Computed values

r2SCAN+SOC gives Sc on the Lu site in LuPt₂Si₂ (space group No. 129) (1 in every 8 substituted) a D(E) averaged from about 0.4 eV below to about 0.4 eV above EF of 0.417 states/eV per atom.

r2SCAN+rVV10 gives Ti on the vanadium site (9-fold site) in V₃Al (space group No. 123) (1 in every 24 substituted) a substitution energy E_sub of -0.12 eV.

HSE06 predicts that a (001)-oriented surface of Pt₃AgCu₈ (space group No. 12) (19.2 Å thick) (remark: doubtful: the cells may differ in a second way, such as a distortion that only some of them made, so their differences needn't come from the stated change) has a vacuum work function of 4.76 eV.

HISS gives a (101)-oriented surface of Pd₄NiIn₅ (space group No. 123) (12.6 Å thick) (remark: doubtful: it includes the strain energy of another functional's geometry) an E_surf of 1.40 J/m2.

HISS gives a nanosheet of Nb₃WSe₈ (space group No. 8) (number of layers: 1) a D(E) averaged from about 0.2 eV below to about 0.2 eV above EF of 0.332 states/eV per atom.

r2SCAN predicts that PdNiSn (space group No. 11) has an enthalpy of formation of -0.31 eV per atom.

optB88-vdW gives a (110)-oriented surface of Nb₃Rh (space group No. 225) (9.0 Å thick) a vacuum work function of 4.22 eV.

r2SCAN predicts that neutral antisite Au on the Ru sublattice in ZrRuAu₂ (space group No. 123) (32-atom simulation cell, with respect to the elemental phases) has an E_form of 1.21 eV.

r2SCAN+rVV10 predicts that a (100)-oriented surface of HfMn₂P₂ (space group No. 139) (7.6 Å thick) (remark: doubtful: the run may have ended in a false, metastable or unconverged electronic or spin state) has a vacuum work function of 4.41 eV.

SCAN+rVV10 gives RaAg₂SnS₄ (space group No. 23) (remark: doubtful: it includes the strain energy of another functional's geometry) an enthalpy of formation of -0.91 eV per atom.

optB88-vdW gives Nb on the Sc site in Sc₂CoAl₈ (space group No. 123) (1 in every 8 substituted) (remark: doubtful: it includes the strain energy of another functional's geometry) a substitution energy E_sub of 0.83 eV.

SevenNet-0 (machine-learned potential) gives the (101) surface of CaLaCo4P4 (space group P4/mmm) (7.1 Å film) an E_surf of 0.85 J/m2.